Calculated properties

When rhombohedral Cu$_3$NbTe$_3$S (R3m) is calculated with DFT-r2SCAN, the atomic volume is 25.1 Å³/atom.
We ran r2SCAN+rVV10 on rhombohedral CdInSbS (R3m) and found that its enthalpy of formation is -0.42 eV per atom.
We ran DFT-r2SCAN on Ti4ZnIn3 (P4/mmm) and found that its root mean square Fermi velocity is 4.27 10⁵ m/s, its intraband plasma frequency for a-axis polarisation is 4.13 eV, its plasma frequency along the b axis is 4.13 eV and its Drude plasma frequency for E ∥ c is 1.47 eV.
We ran r2SCAN+rVV10 on Pt2Mo-type MoNi$_2$ and found that its net transport spin polarization along the majority-spin direction is 0.00 %, its root mean square Fermi velocity is 4.45 10⁵ m/s, its smallest principal plasma frequency is 4.09 eV, its ρλ product is 8.2 10⁻¹⁶ Ω m², its ρλ along the best axis is 5.6 10⁻¹⁶ Ω m² and its ρλ figure of merit along the least favorable axis is 12.9 10⁻¹⁶ Ω m².
We ran DFT-r2SCAN on the (211) surface of Ta2WOs (Fm-3m) and found that its work function Φ is 4.12 eV.
We ran DFT-HSE06 on orthorhombic SrCuScTe$_3$ (Cmcm) and found that its magnetic moment is 0.00 μ_B/atom.
We ran DFT-r2SCAN on cubic CaBe$_{13}$ (Fm-3c) and found that its atomic volume is 9.6 Å³/atom.
We ran r2SCAN+rVV10 on Bi2In2Se5 (P-3m1) and found that its ρ$_{calc}$ is 6.54 g cm⁻³, its energy above the lowest-energy combination of other phases is 14 meV atom⁻¹ and its cohesive energy (E$_{coh}$) is 3.18 eV per atom.
We ran DFT-r2SCAN on tetragonal RbHI$_2$ (I4/mcm) and found that its enthalpy of formation is -0.88 eV per atom.
We ran DFT-r2SCAN on fcc lanthanum and found that its magnetic moment is 0.00 μ_B/atom.
When cubic V$_7$Pd (Im-3m) is calculated with DFT-r2SCAN, the ρ$_{calc}$ is 7.21 g cm⁻³, the energy above the lowest-energy combination of other phases is 36 meV atom⁻¹, the cohesive energy (E$_{coh}$) is 4.66 eV per atom and the DOS at E$_F$ is 0.89 per eV per atom.
When orthorhombic SmPtGe(100) surface (Pnma) is calculated with DFT-r2SCAN, the γ$_{surf}$ is 1.43 J/m².